| Formula | Space group | Case | Theory | Remark | Result |
|---|---|---|---|---|---|
| Mo(110)-(2×1)-O (θ = 1/2, 3-fold hollow sites) | - | C atom (in C4H10AlO; bonded to H, O and 2 C) of reacted AlMe2(OiPr) (split into C4H10AlO (on Mo and O) and CH3 (on Mo)), coverage 0.89 × 10¹⁴ cm⁻² | r2SCAN+rVV10 | other products may be lower | r(C-H) 1.09 Å; r(C-O) 1.46 Å; min. C-C bond distance 1.51 Å; longest C–C bond length 1.52 Å; vertical offset Δz from the highest non-H atom of the pre-adsorption surface 2.0 Å |
| bare (0001) face of beta-Si3N4 | - | C atom (bonded to 3 H and C) of intact adsorbed EtSH, coverage 0.67 × 10¹⁴ cm⁻² | r2SCAN+rVV10 | the surface is metastable, as it has a lower form; at best metastable, as a reacted form is lower | r(C-H) 1.09 Å; C–C bond length 1.51 Å; vertical offset Δz from the highest non-H atom of the pre-adsorption surface 3.0 Å |
| SiO2(101) (α-cristobalite, single SiOH: 4.9 nm⁻²) | - | C atom (in C4H11HfO3; bonded to 3 H and C; one of 2 alike) of the adsorbed product of the step O-Hf(OEt)3* + H2O → O-Hf(OH)(OEt)2* + EtOH (earlier: Hf(OEt)4 monomer binds at O-H and loses OEt as EtOH), coverage 0.61 × 10¹⁴ cm⁻² | r2SCAN+rVV10 | the product may have lower forms | r(C-H) 1.09 Å; C–C bond length 1.52 Å; vertical offset Δz from the highest non-H atom of the pre-adsorption surface 2.0 Å |
| (-111)-oriented monoclinic HfO2 after surface hydroxylation (2.3 × 10¹⁴ terminal and 2.3 × 10¹⁴ bridging OH groups/cm²) | - | C atom (in C9H17HfN2O3; bonded to H, 2 C and Hf; C-C 1.42 to 1.52 Å, C-Hf 2.43 Å; one of 2 alike) of the adsorbed product of the step O-Hf(C5H5)(NMe2)2* + O3 → O-Hf(NMe2)2(C5H5O3)* (earlier: HfCp(NMe2)3 binds at O-H and loses NMe2 as HNMe2), coverage 0.76 × 10¹⁴ cm⁻² | r2SCAN+rVV10 | the product may have lower forms | r(C-H) 1.08 Å; vertical offset Δz from the highest non-H atom of the pre-adsorption surface 3.2 Å |
| clean Ge(100)-p(2×2) surface with asymmetric dimers | - | C atom (in CH3AlCl; bonded to 3 H and Al) of reacted AlMe2Cl (split into CH3AlCl (on Ge) and CH3 (on Ge)), coverage 0.78 × 10¹⁴ cm⁻² | r2SCAN+rVV10 | other products may be lower | r(C-H) 1.09 Å; r(C-Al) 1.95 Å; vertical offset Δz from the highest non-H atom of the pre-adsorption surface 1.8 Å |
| bare TiN(100) surface | - | C atom (bonded to H, 2 C and Hf; one of 5 alike) of intact adsorbed HfCp(NMe2)3, coverage 0.86 × 10¹⁴ cm⁻² | r2SCAN+rVV10 | - | r(C-H) 1.08 Å; min. C-C bond distance 1.40 Å; longest C–C bond length 1.42 Å; r(C-Hf) 2.69 Å; vertical offset Δz from the highest non-H atom of the pre-adsorption surface 5.0 Å |
| bare Cu(111) surface | - | C atom (bonded to 2 H, O and C) of intact adsorbed BuOH, coverage 1.14 × 10¹⁴ cm⁻² | r2SCAN+rVV10 | - | r(C-H) 1.10 Å; r(C-O) 1.45 Å; C–C bond length 1.51 Å; vertical offset Δz from the highest non-H atom of the pre-adsorption surface 3.2 Å |
| (2×2) phase of fcc-site O on Ir(111) at 1/4 ML coverage | - | C atom (in C4H12NSi; bonded to 3 H and Si; one of 2 alike) of reacted SiMe3(NMe2) (split into C4H12NSi (on Ir and O) and CH3 (on O)), coverage 0.98 × 10¹⁴ cm⁻² | r2SCAN+rVV10 | other products may be lower | r(C-H) 1.09 Å; r(C-Si) 1.85 Å; vertical offset Δz from the highest non-H atom of the pre-adsorption surface 2.2 Å |
| amorphous InGaZnO4 surface at a coverage of 6.9 OH per nm² | - | C atom (bonded to H, 2 C and Mg; C-C 1.39 to 1.47 Å, C-Mg 2.56 Å) of intact adsorbed MgCp2, coverage 0.86 × 10¹⁴ cm⁻² | r2SCAN+rVV10 | one small patch, and a learned potential made the glass; the surface is metastable, as it has a lower form; partly dissociated, with a bond stretched by over 18%; a bond of the surface opens | r(C-H) 1.09 Å; vertical offset Δz from the highest non-H atom of the pre-adsorption surface 0.0 Å |
| bare RuAl(110) | - | C atom (bonded to H, 2 C and Zr; one of 5 alike) of intact adsorbed ZrCp(NMe2)3, coverage 1.00 per nm² | r2SCAN+rVV10 | - | r(C-H) 1.08 Å; min. C-C bond distance 1.40 Å; longest C–C bond length 1.42 Å; r(C-Zr) 2.68 Å; vertical offset Δz from the highest non-H atom of the pre-adsorption surface 5.2 Å |
| h-boron nitride | P6_3/mmc, no. 194 | C_N–H_i, C_3v configuration in the 0 charge state, lattice constants fixed at measured values | HSE06 | - | C–H bond length at the defect 1.107 Å |
| bare GaAs(110) | - | C atom (bonded to 3 H and O) of intact adsorbed MeOH, coverage 0.74 per nm² | r2SCAN+rVV10 | - | r(C-H) 1.09 Å; r(C-O) 1.44 Å; vertical offset Δz from the highest non-H atom of the pre-adsorption surface 2.4 Å |
| gaseous bis(diethylamino)silane (SiH2(NEt2)2) | - | C atom (bonded to 3 H and C; one of 4 alike), molecule in vacuo | r2SCAN+rVV10 | - | r(C-H) 1.09 Å; C–C bond length 1.52 Å |
| Ru(0001) with a quarter monolayer of atomic oxygen adsorbed at hcp hollows in a (2×2) arrangement | - | C atom (bonded to H, 2 C and Ru; one of 9 alike) of intact adsorbed RuCp2, coverage 0.99 × 10¹⁴ cm⁻² | r2SCAN+rVV10 | - | r(C-H) 1.08 Å; C–C bond length 1.43 Å; r(C-Ru) 2.17 Å; vertical offset Δz from the highest non-H atom of the pre-adsorption surface 4.8 Å |
| clean Si(100)-p(2×2) surface with asymmetric dimers | - | C atom (bonded to H and 2 C, and to Si of the surface) of intact adsorbed RuCp2, coverage 0.85 × 10¹⁴ cm⁻² | r2SCAN+rVV10 | partly dissociated, with a bond stretched by over 18% | r(C-H) 1.10 Å; C–C bond length 1.53 Å; interatomic distance of the C-Si bond (adsorbate to substrate) 1.91 Å; vertical offset Δz from the highest non-H atom of the pre-adsorption surface 1.6 Å |
| bare α-Al2O3(0001) | - | C atom (in CH3Cl2Si; bonded to 3 H and Si) of reacted SiMeCl3 (split into CH3Cl2Si (on Al and O) and Cl (on Al)), coverage 0.73 per nm² | r2SCAN+rVV10 | other products may be lower | r(C-H) 1.09 Å; r(C-Si) 1.82 Å; vertical offset Δz from the highest non-H atom of the pre-adsorption surface 2.6 Å |
| Si0.5Ge0.5(100) with Si–OH and Ge–H on every dimer, alternating sides along the dimer row | - | C atom (in C5H8O2; bonded to 3 H and C; one of 2 alike) of reacted acetylacetone (enol) (inserted into a surface Ge-Si bond), coverage 0.82 × 10¹⁴ cm⁻² | r2SCAN+rVV10 | one random arrangement of the alloy; other products may be lower | r(C-H) 1.09 Å; C–C bond length 1.52 Å; vertical offset Δz from the highest non-H atom of the pre-adsorption surface 0.9 Å |
| gaseous N,N'-dimethyl-2,4-pentanediimine (enamine) (Hnacnac) | - | C atom (bonded to H and 2 C), molecule in vacuo | r2SCAN+rVV10 | - | r(C-H) 1.08 Å; min. C-C bond distance 1.38 Å; longest C–C bond length 1.43 Å |
| bare Rh(111) | - | C atom (in C2H6Si; bonded to 3 H and Si; one of 2 alike) of reacted SiMe3Cl (split into C2H6Si (on Rh), CH3 (on Rh) and Cl (on Rh)), coverage 1.01 per nm² | r2SCAN+rVV10 | other products may be lower | r(C-H) 1.09 Å; r(C-Si) 1.88 Å; vertical offset Δz from the highest non-H atom of the pre-adsorption surface 3.2 Å |
| gaseous tetrakis(tert-butoxo)tin (Sn(OtBu)4) | - | C atom (bonded to 3 H and C; one of 12 alike), molecule in vacuo | r2SCAN+rVV10 | - | r(C-H) 1.09 Å; C–C bond length 1.52 Å |
| bare Co(0001) surface | - | C atom (in C4H10Al; bonded to 2 H, C and Al; C-C 1.53 Å, C-Al 1.98 Å) of reacted AlEt3 (split into C4H10Al (on Co) and C2H5 (on Co)), coverage 1.19 × 10¹⁴ cm⁻² | r2SCAN+rVV10 | other products may be lower | r(C-H) 1.10 Å; vertical offset Δz from the highest non-H atom of the pre-adsorption surface 3.7 Å |